DFT results

rubidium copper trichloride (RbCuCl3) in I4/mmm, (100) surface plane, 10.2-Å-thick slab; DFT-r2SCAN (remark: doubtful: the k-mesh, or the interpolation on it, may be too coarse); EA: 6.34 eV
Bi1 Nb1 Ti6 in Amm2; BLYP; D(E) averaged from about 0.4 eV below to about 0.4 eV above EF: 1.267 states/eV per atom
(100) Al2 Ca1 Rh2 surface in P4/nmm, 6.4-Å-thick slab; TASK; D(E) averaged from about 0.2 eV below to about 0.2 eV above EF: 0.395 states/eV per atom
Fe1 Ni6 Rh1 in P4/mmm; vdW-DF2; D(E) averaged from about 0.4 eV below to about 0.4 eV above EF: 1.347 states/eV per atom; spin polarization ratio near the Fermi energy: -41.91 %; maximum atom-resolved spin moment: 2.761 μB
Ag2 Hg4 Pd3 in Fmm2; OFR2 (remark: doubtful: it includes the strain energy of another functional's geometry); ΔE_mix vs. I4/mmm Hg4Ag5 and I4/mmm Hg4Pd5: -20.47 meV/atom
Mg6 Mn1 O8 in Fm-3m, neutral oxygen interstitial, 30-atom cell, μi = μi(pure element); DFT-HSE06; E_form: 2.63 eV
TeSO4 in Cc, neutral Li interstitial, 24-atom cell; r2SCAN+rVV10; calculated HOMO-LUMO gap: 0.976 eV
YAuBi2, (101) film, about 8 Å thick ({112} on the underlying tetragonal axes), with Sn for the outermost Bi; DFT-r2SCAN (remark: doubtful: this method may have relaxed the cell to another structure than the given one); D(E) averaged from about 0.2 eV below to about 0.2 eV above EF: 0.371 states/eV per atom
Ir3 Ni1 in Fmmm; PET-OMat-S (machine-learned potential); mean atomic volume: 13.7 Å^3/atom
Al1 Au1 Li1 Sc1 in F-43m; DFT-r2SCAN; lattice parameter along the a axis: 6.401 Å
copper(I) telluride (Cu2Te) in Cmcm, neutral copper vacancy defect (11-fold site), periodic cell with 36 atoms; DFT-r2SCAN; D(E) averaged from about 0.4 eV below to about 0.4 eV above EF: 0.406 states/eV per atom
Ca1 Cu4 Si3 in P4/mmm, substitutional lead on the silicon site (5-fold site), 1 out of 12; r2SCAN+SOC (remark: doubtful: it includes the strain energy of another functional's geometry); substitution energy E_sub: 0.80 eV
Al3 Ca1 Fe2 in Cmcm, neutral aluminum vacancy defect (7-fold site), periodic cell with 24 atoms; DFT-r2SCAN; D(E) averaged from about 0.4 eV below to about 0.4 eV above EF: 0.587 states/eV per atom; spin polarization ratio near the Fermi energy: -23.12 %; total spin magnetic moment of the cell: 16.75 μB; maximum atom-resolved spin moment: 2.501 μB
Ag1 Au2 Mg2 in P4/mbm, neutral gold vacancy defect, 30-atom cell, μi = μi(pure element); DFT-r2SCAN; E_form: 0.96 eV
Ga2 Mn2 Ni1 Pd9 in Cmmm, middle dopant pair; DFT-r2SCAN; D(E) averaged from about 0.4 eV below to about 0.4 eV above EF: 0.494 states/eV per atom; spin polarization ratio near the Fermi energy: -33.88 %; maximum atom-resolved spin moment: 4.236 μB
(100) Ag1 Bi1 Cl6 Cs1 surface in C2, 3.6-Å-thick slab; HSEsol (remark: doubtful: it includes the strain energy of another functional's geometry); surface energy per unit area: 0.16 J/m²